Formula  Space group  System  Functional  EPC constant λ  Conduction-electron mean free path at 300 K [nm]  observed
Nb3Rh  Pm-3n, no. 223  -  DFT-r2SCAN  0.399  5.231  -
Cu  Fm-3m  -  DFT-PBEsol  0.119  41.09  electron–phonon coupling constant = 0.08 (femtosecond pump-probe reflectivity)
IrO2  P42/mnm  +2% uniaxial strain along [110], other dimensions held  DFT-PBEsol  0.159  15.29  -
CuSnSb  Pmn21  -  DFT-r2SCAN  0.569  7.545  -
Cu3Au-type PdCu3  -  -  DFT-r2SCAN  0.130  31.65  -
ScHfRuNi  F-43m  -  DFT-r2SCAN  0.263  9.267  -
ZnCuGaAl  Cmme, no. 67  -  DFT-r2SCAN  0.511  10.56  -
RhCu2Al3  Cmmm, no. 65  -  DFT-r2SCAN  0.246  19.86  -